Simulation summary

Within HSE06 hybrid DFT, Al on Si's site next to a vacancy of C in 4H-SiC (P63mc) (4H polytype, charge -2, spin 1/2, on the hexagonal site of Si and the quasi-cubic site of C, about Cs symmetry, nucleus: C with 4 Si at 1.87 to 1.94 Å, 1.94 Å from the atom with the most spin, mean of 2 alike) is found to have an isotropic ¹³C hyperfine coupling constant of 35.4 MHz, a ¹³C anisotropic hyperfine parameter b (A∥ = a + 2b) of 7.37 MHz, a net unpaired spin inside the atomic Voronoi polyhedron of 0.074 electrons, an atomic s spin population ρ_s (PAW sphere) of 0.006 electrons and a p-orbital spin population in the atom's PAW sphere of 0.038 electrons. Within HSE06 hybrid DFT, a carbon–phosphorus defect pair (C_{O}–P_{Si}) in α-quartz SiO2 (charge +1, spin 1, about C1 symmetry, nucleus: C with 1 P at 1.71 Å and 1 Si at 1.82 Å, part of the defect and with the most spin) is found to have an isotropic ¹³C hyperfine coupling constant of 116 MHz, a ¹³C anisotropic hyperfine parameter b (A∥ = a + 2b) of -37.7 MHz, a net unpaired spin inside the atomic Voronoi polyhedron of 1.675 electrons, an atomic s spin population ρ_s (PAW sphere) of 0.062 electrons and a p-orbital spin population in the atom's PAW sphere of 0.817 electrons.